Simulation summary

Q: What does PBEsol on HSE06 geometries give for the Nᵢ-Ga_Al associate in wurtzite AlN (charge +1, spin 1, about Cs symmetry, nucleus: Ga with 4 N at 1.89 to 1.96 Å, part of the defect, 1.96 Å from the atom with the most spin) (remark: the isotropic part lacks core polarization)?
A: The isotropic hyperfine parameter a(⁶⁹Ga) is 62.4 MHz and the b(⁶⁹Ga) (axial hf term, A∥ = a + 2b) is 12.2 MHz.

Q: What does r2SCAN on HSE06 geometries give for the Liᵢ-Be_Ga associate in monoclinic Ga₂O₃ (charge +1, spin 1/2, on the Ga site with 4 O at a mean 1.84 Å, about Cs symmetry, nucleus: Ga with 5 O at 1.82 to 1.99 Å and 1 Li at 2.36 Å, 2.35 Å from the atom with the most spin) (remark: the isotropic part lacks core polarization; in a test radical the isotropic part was over 25% off the all-electron value)?
A: The isotropic hyperfine parameter a(⁶⁹Ga) is -87.5 MHz and the b(⁶⁹Ga) (axial hf term, A∥ = a + 2b) is 1.75 MHz.

Q: What does PBEsol on HSE06 geometries give for the Fe_Ga-B_Ga associate in wurtzite GaN (No. 186) (charge 0, spin 5/2, about C1 symmetry, nucleus: Ga with 4 N at 1.95 to 1.96 Å, 3.22 Å from the atom with the most spin) (remark: the isotropic part lacks core polarization)?
A: The isotropic hyperfine parameter a(⁶⁹Ga) is 10.1 MHz and the b(⁶⁹Ga) (axial hf term, A∥ = a + 2b) is 1.17 MHz.

Q: What does PBEsol on HSE06 geometries give for Pt_Ga in ZB GaAs (charge 0, spin 3/2, about Td symmetry, nucleus: Ga with 4 As at 2.45 to 2.46 Å, 8.01 Å from the atom with the most spin, mean of 12 alike) (remark: the ground state is unsure; the isotropic part lacks core polarization)?
A: The isotropic hyperfine parameter a(⁶⁹Ga) is 7.30 MHz and the b(⁶⁹Ga) (axial hf term, A∥ = a + 2b) is 0.63 MHz.

Q: What does HSE06 give for the Mg_Zn-Li_Zn associate in indium gallium zinc oxide (InGaZnO₄) (No. 10) (Ga and Zn ordered in rows, charge 0, spin 1/2, about C1 symmetry, nucleus: Ga with 5 O at 1.87 to 2.11 Å, 1.91 Å from the atom with the most spin) (remark: the isotropic part lacks core polarization)?
A: The isotropic hyperfine parameter a(⁶⁹Ga) is -82.0 MHz and the b(⁶⁹Ga) (axial hf term, A∥ = a + 2b) is -1.11 MHz.

Task: estimate the DD-PBE0 on HSE06 geometries result for the O_P-Cd_Ga associate in zincblende GaP (No. 216) (charge -1, spin 1/2, about C3v symmetry, nucleus: Ga with 4 P at 2.36 to 2.38 Å, 4.0 Å from the atom with the most spin, mean of 6 alike) (remark: this charge is never the stable one; probably depends on the cell's size; the isotropic part lacks core polarization).
Answer: isotropic hyperfine parameter a(⁶⁹Ga) 115 MHz and b(⁶⁹Ga) (axial hf term, A∥ = a + 2b) 2.77 MHz

Task: estimate the r2SCAN on HSE06 geometries result for the N_O-Ga_Hf associate in ordered Hf₀.₅Zr₀.₅O₂ (No. 7) (polar orthorhombic phase, Hf and Zr in alternate (001) planes, charge +3, spin 1/2, on the O site with 1 Hf and 2 Zr at a mean 2.11 Å, about C1 symmetry, nucleus: Ga with 4 O at 1.84 to 1.97 Å and 1 N at 1.93 Å, part of the defect, 1.93 Å from the atom with the most spin) (remark: the isotropic part lacks core polarization; in a test radical the isotropic part was over 25% off the all-electron value).
Answer: isotropic hyperfine parameter a(⁶⁹Ga) 153 MHz and b(⁶⁹Ga) (axial hf term, A∥ = a + 2b) 14.2 MHz